Simulation summary

The Pd$_{\mathrm{Li}}$ defect in ferroelectric LiNbO$_3$ (site fraction 1/14) was studied in PET-OMat-S (machine-learned potential), where its energy of substitution equals 4.7 eV.
Heusler Co2MnGa (Fm-3m) was studied in r²SCAN-L, where its mean density of states in a window of roughly ±0.4 eV centred on E$_F$ equals 0.730 states/eV per atom, its spin polarization near the Fermi level equals 39.13 % and its largest on-site spin moment equals 2.802 Bohr magnetons. Experiment gives it an ordered moment of 3 μB (L21, for Mn).
The H$_{\mathrm{i}}^{0}$ defect in PdF$_5$ (C2/c, monoclinic) (supercell size: 36 atoms) was studied in rev-vdW-DF2, where its mean density of states in a window of roughly ±0.4 eV centred on E$_F$ equals 0.799 states/eV per atom.
Within PBEsol, Ba$_2$NiZn (R3m, rhombohedral) is found to have a Debye temperature from elastic constants of 122.2 K.